First-principles data

[r²SCAN+rVV10+SOC] NbRh7 (space group Fm-3m), neutral Nb on the Rh site (NbRh) (next to 12 Rh), Nb-rich case, periodic cell with 32 atoms: formation energy = -2.34 eV
[PBEsol] (001)-oriented MoCoGe surface (space group Pnma), film thickness 10.4 Å: DOS near E_F (about ±0.2 eV) = 0.940 states/eV per atom
[HSE06] CdHg4Se4Te (space group I-4m2), (100) surface, 6.6 Å film: IP = 5.51 eV
[PBEsol] V6PtGa (space group Pm-3), Zn atom occupying a Ga lattice site (Zn_Ga), sublattice concentration 1/4: DOS near E_F (about ±0.4 eV) = 1.219 states/eV per atom